{"compound": "wurtzite ZnO", "system": "under uniaxial strain of -2% in the [0001] direction", "method": "HSE06@PBE", "theoretical minimum direct band gap [eV]": 2.620, "lab value": "unstrained ZnO (P63mc): band gap = 3.2 eV (300 K)"}
{"compound": "rocksalt TiN", "space_group": "Fm-3m", "system": "at a pressure of 5 GPa", "method": "DFT (PBE)", "theoretical bandgap [eV]": 0.00, "lab value": "TiN (rock-salt (B1), Fm-3m) at ambient pressure: band gap = 0 eV (a metal, no gap)"}